First-principles data

r²SCAN run on Cu (Fm-3m), W-N pair (W on Cu's site and interstitial N), 108-site supercell, 1.86 Å apart, sharing 4 host neighbours, N beside 5 Cu finished: relaxation volume change ΔV_rel on pairing = 0.8 Å³, greatest distance moved by a host atom = 0.18 Å, net Bader charge of tungsten = 0.91 e, minimum W-Cu distance = 2.55 Å, distance of the tungsten atom from its nominal lattice position = 0.08 Å, net Bader charge of nitrogen = -1.27 e